Calculated properties

At the CCSD(T)-corrected RPA+rSE//r2SCAN+rVV10 level, AlCl3 adsorbed on α-cristobalite SiO2(101) with 4.9 Si-CH3 per nm² (coverage 0.61 per nm², intact) (remark: not checked against measurements; counts from the monomer, though the vapour can be largely dimers) shows an energy of adsorption, negative when adsorption is favorable of -0.77 eV.